Simulation summary

Task: estimate the r2SCAN result for CoGaAl (space group Pnma, No. 62).
Answer: mean Bader charge (Co) -1.67 e, mean Bader charge (Ga) -0.11 e and mean Bader charge (Al) 1.78 e

Task: estimate the r2SCAN+U result for In3NpF7 (space group Cm).
Answer: volume 21.3 Å³/atom